First-principles data

intermetallic BaZn4Sn3 (space group No. 123) by r2SCAN → barium 5p occupation number per atom 6.0, DOS-weighted average of E − EF over occupied Ba 5p states -14.01 eV, zinc 3d occupation number per atom 10, DOS-weighted average of E − EF over occupied Zn 3d states -7.62 eV, tin 5s occupation number per atom 1.7, DOS-weighted average of E − EF over occupied Sn 5s states -7.64 eV
AgInBi2 (space group P4/mmm) by r2SCAN+rVV10 → zz component of the Ag electric-field-gradient tensor in its principal axis system -1.25 ×10²¹ V/m², (Vxx − Vyy)/Vzz at the Ag site 0.00, zz component of the In electric-field-gradient tensor in its principal axis system 0.47 ×10²¹ V/m², (Vxx − Vyy)/Vzz at the In site 0.00, magnitude of CQ(In) 8.81 MHz, max. NQR freq. (In) 1.47 MHz
SrCdAsF (space group P4/nmm) by HSE06 → computed smallest direct gap 1.63 eV, computed band gap including spin-orbit coupling 1.55 eV
Ca3P14 (space group P21/c) by r2SCAN → NN P–P separation 2.15 Å, dNN(Ca–P) 2.91 Å
MnRuIrSn (space group F-43m) by r2SCAN → free-carrier plasma energy without interband screening 4.10 eV, lowest plasmon frequency 20.84 eV, solar absorptance of an opaque sample 50 %, luminous transmittance of a 10 nm thick film 26 %, ⟨ε2^inter⟩ (800–2500 nm) 17
intermetallic BaNiSn (space group No. 14) by r2SCAN → magnitude of CQ(Ni) 10.9 MHz, max. NQR freq. (Ni) 6.06 MHz, zz component of the Sn electric-field-gradient tensor in its principal axis system 16.1 ×10²¹ V/m², (Vxx − Vyy)/Vzz at the Sn site 0.95
intermetallic WPd4Cu (space group No. 47) by r2SCAN → 5d-projected local density of states at the Fermi level per eV per tungsten atom 1.00, 4d-projected local density of states at the Fermi level per eV per palladium atom 0.34, 3d-projected local density of states at the Fermi level per eV per copper atom 0.17
Rb2KRuOF5 (space group No. 107) by r2SCAN → zz component of the Rb electric-field-gradient tensor in its principal axis system -0.90 ×10²¹ V/m², (Vxx − Vyy)/Vzz at the Rb site 0.57, magnitude of CQ(Rb) 2.90 MHz, max. NQR freq. (Rb) 1.53 MHz, zz component of the K electric-field-gradient tensor in its principal axis system -0.40 ×10²¹ V/m², (Vxx − Vyy)/Vzz at the K site 0.00